First-principles data

Crystal; Space group; Theory; Result; lab value
Rb₂KRhCl₆; P3̄m1; r2SCAN+rVV10; "gap slope with pressure -70.5 meV/GPa; calculated gap slope with log volume 0.81 eV; calculated least direct gap slope with log volume 0.81 eV; hydrostatic bulk modulus 11.5 GPa"; -
C₁₃H₁₂N₂O₃; P1̄; r2SCAN+rVV10; "gap slope with pressure -170 meV/GPa; calculated gap slope with log volume 2.25 eV; calculated least direct gap slope with log volume 2.39 eV; hydrostatic bulk modulus 13.2 GPa"; -
KC₃O₄N₅; P2₁/c; DFT-r2SCAN; "gap slope with pressure -74.2 meV/GPa; calculated gap slope with log volume 0.84 eV; calculated least direct gap slope with log volume 0.57 eV; hydrostatic bulk modulus 11.3 GPa"; -
NiC₄O₄·4H₂O; C2/c; r2SCAN+U+rVV10; "gap slope with pressure -122 meV/GPa; calculated gap slope with log volume 3.07 eV; calculated least direct gap slope with log volume 3.07 eV; log moment slope with log volume -0.01; hydrostatic bulk modulus 25.1 GPa"; -
Mg₂NbN₃; Cmc2₁; DFT-r2SCAN; "gap slope with pressure -2.6 meV/GPa; calculated gap slope with log volume 0.30 eV; calculated least direct gap slope with log volume -0.65 eV; hydrostatic bulk modulus 118 GPa"; -
Cs₂NaCrCl₆; Fm3̄m; r2SCAN+U+rVV10; "gap slope with pressure 46.4 meV/GPa; calculated gap slope with log volume -1.27 eV; calculated least direct gap slope with log volume -1.26 eV; log moment slope with log volume 0.10; hydrostatic bulk modulus 27.4 GPa"; -
SrCa₈As₆; R3̄; r2SCAN+rVV10; "gap slope with pressure -99.8 meV/GPa; calculated gap slope with log volume 3.82 eV; calculated least direct gap slope with log volume 2.66 eV; hydrostatic bulk modulus 38.3 GPa"; -
CaGeO3; P-1; DFT-r2SCAN; "gap slope with pressure 43.9 meV/GPa; calculated gap slope with log volume -3.13 eV; calculated least direct gap slope with log volume -2.49 eV; hydrostatic bulk modulus 71.4 GPa"; bulk modulus = 82 GPa (wollastonite)
C10H6CuN6O8; P-1; r2SCAN+rVV10; "gap slope with pressure -18.5 meV/GPa; calculated gap slope with log volume 0.32 eV; calculated least direct gap slope with log volume 0.40 eV; hydrostatic bulk modulus 17.2 GPa"; -
AgC₁₂N₂H₈Cl; C2; r2SCAN+rVV10; "gap slope with pressure -85.3 meV/GPa; calculated gap slope with log volume 1.39 eV; calculated least direct gap slope with log volume 1.23 eV; hydrostatic bulk modulus 16.3 GPa"; -
C₂₂H₄₆N₆S₂; P1̄; r2SCAN+rVV10; "gap slope with pressure -2.4 meV/GPa; calculated gap slope with log volume 0.03 eV; calculated least direct gap slope with log volume -0.20 eV; hydrostatic bulk modulus 11.8 GPa"; -
PtOF₂; Pca2₁; r2SCAN+rVV10; "gap slope with pressure 18.9 meV/GPa; calculated gap slope with log volume -1.29 eV; calculated least direct gap slope with log volume -1.53 eV; hydrostatic bulk modulus 68.4 GPa"; -
NaCuTiS₃; Pnma; DFT-r2SCAN; "gap slope with pressure -21.7 meV/GPa; calculated gap slope with log volume 0.91 eV; calculated least direct gap slope with log volume 0.88 eV; hydrostatic bulk modulus 42.0 GPa"; -
Ba₂ScAsO₆; Fm3̄m; DFT-r2SCAN; "gap slope with pressure 51.0 meV/GPa; calculated gap slope with log volume -8.27 eV; calculated least direct gap slope with log volume -8.31 eV; hydrostatic bulk modulus 162 GPa"; -
CaVO(AsO₄); P2₁; DFT-r2SCAN; "gap slope with pressure -8.8 meV/GPa; calculated gap slope with log volume 0.69 eV; calculated least direct gap slope with log volume 0.77 eV; log moment slope with log volume 0.07; hydrostatic bulk modulus 78.2 GPa"; -
C₁₀H₁₆ClNO₄; P2₁/m; r2SCAN+rVV10; "gap slope with pressure -201 meV/GPa; calculated gap slope with log volume 2.43 eV; calculated least direct gap slope with log volume 1.96 eV; hydrostatic bulk modulus 12.1 GPa"; -
Cd3Zn2TeSe4; Imm2; r2SCAN+rVV10; "gap slope with pressure 34.9 meV/GPa; calculated gap slope with log volume -1.90 eV; calculated least direct gap slope with log volume -1.92 eV; hydrostatic bulk modulus 54.6 GPa"; -
tripotassium hydrogen diselenate; C2/c; DFT-r2SCAN; "gap slope with pressure 38.7 meV/GPa; calculated gap slope with log volume -1.00 eV; calculated least direct gap slope with log volume -1.00 eV; hydrostatic bulk modulus 25.8 GPa"; -
Ba7CuFe6F34; C2/m; r2SCAN+U; "gap slope with pressure -8.6 meV/GPa; calculated gap slope with log volume 0.49 eV; calculated least direct gap slope with log volume 0.49 eV; log moment slope with log volume 0.00; hydrostatic bulk modulus 57.1 GPa"; -
C₁₂H₁₂CoS; C2; r2SCAN+rVV10; "gap slope with pressure -19.2 meV/GPa; calculated gap slope with log volume 0.23 eV; calculated least direct gap slope with log volume 0.06 eV; hydrostatic bulk modulus 12.1 GPa"; -
CdC₄N₂H₄Cl₂; C2/m; r2SCAN+rVV10; "gap slope with pressure -49.4 meV/GPa; calculated gap slope with log volume 1.11 eV; calculated least direct gap slope with log volume 0.87 eV; hydrostatic bulk modulus 22.4 GPa"; -
La₂MgO₄; Cmce; DFT-r2SCAN; "gap slope with pressure -49.3 meV/GPa; calculated gap slope with log volume 6.21 eV; calculated least direct gap slope with log volume 6.21 eV; hydrostatic bulk modulus 126 GPa"; -
Sr₄Al₆O₁₂Se; I4̄3m; DFT-r2SCAN; "gap slope with pressure 58.7 meV/GPa; calculated gap slope with log volume -5.17 eV; calculated least direct gap slope with log volume -5.18 eV; hydrostatic bulk modulus 88.1 GPa"; -
Ba₃HfSn₂O₉; P3̄m1; DFT-r2SCAN; "gap slope with pressure 78.9 meV/GPa; calculated gap slope with log volume -12.9 eV; calculated least direct gap slope with log volume -13.4 eV; hydrostatic bulk modulus 163 GPa"; -
CsVOCl₄; C2; r2SCAN+rVV10; "gap slope with pressure -5.4 meV/GPa; calculated gap slope with log volume 0.07 eV; calculated least direct gap slope with log volume 0.05 eV; hydrostatic bulk modulus 13.6 GPa"; -
GaSnAsO₆; P3̄1c; DFT-r2SCAN; "gap slope with pressure 57.7 meV/GPa; calculated gap slope with log volume -12.7 eV; calculated least direct gap slope with log volume -12.3 eV; hydrostatic bulk modulus 220 GPa"; -
Cr₇(PO₄)₆; P1̄; r2SCAN+U; "gap slope with pressure -2.8 meV/GPa; calculated gap slope with log volume 0.39 eV; calculated least direct gap slope with log volume 0.33 eV; log moment slope with log volume 0.14; hydrostatic bulk modulus 140 GPa"; -
Ca₈N₄S; F4̄3m; DFT-r2SCAN; "gap slope with pressure 7.3 meV/GPa; calculated gap slope with log volume -0.40 eV; calculated least direct gap slope with log volume -0.40 eV; hydrostatic bulk modulus 54.6 GPa"; -
SeF; P1; r2SCAN+rVV10; "gap slope with pressure -134 meV/GPa; calculated gap slope with log volume 1.62 eV; calculated least direct gap slope with log volume 1.83 eV; hydrostatic bulk modulus 12.1 GPa"; -
Cu₂ZrSeS₂; C2/m; DFT-r2SCAN; "gap slope with pressure -38.8 meV/GPa; calculated gap slope with log volume 2.20 eV; calculated least direct gap slope with log volume 1.26 eV; hydrostatic bulk modulus 56.7 GPa"; -
SrMoAsO₆; P312; r2SCAN+U; "gap slope with pressure -1.5 meV/GPa; calculated gap slope with log volume 0.14 eV; calculated least direct gap slope with log volume -0.08 eV; log moment slope with log volume 0.15; hydrostatic bulk modulus 94.9 GPa"; -
C₇H₈Cl₂O₄; C2; r2SCAN+rVV10; "gap slope with pressure -54.4 meV/GPa; calculated gap slope with log volume 0.57 eV; calculated least direct gap slope with log volume 0.55 eV; hydrostatic bulk modulus 10.5 GPa"; -